| Formula | Symmetry | Functional | Remark | Highest optical phonon frequency at Γ [cm^-1] |
|---|---|---|---|---|
| ordered Be2ZnS1.5Se1.5 | P3m1, No. 156 | r²SCAN | without LO-TO splitting | 612 |